DFT results

a mean-field microkinetic model on RPBE//rev-vdW-DF2 (worse than guessing on published processes) predicts that thermal ALD of Al3Ti on Al-terminated Al3Ti(110) from Ti(N(CH3)2)3Cp, then Al(C2H5)3 (doses: 10 Pa for 2 s then 100 Pa for 10 s, with 5 s purges) (remark: this model missed its lab check; the model has no sink for the precursor's carbon, so any that stays limits growth; saturation is unsure, as dense layers rebuild the surface; no growth of Al3Ti, with solid TiC favoured; that may be false, as this functional puts deposition too far uphill) has a net Al deposition per ALD cycle at 100 °C of 0.00 atoms/nm² and a net Ti deposition per ALD cycle at 100 °C of 0.00 atoms/nm².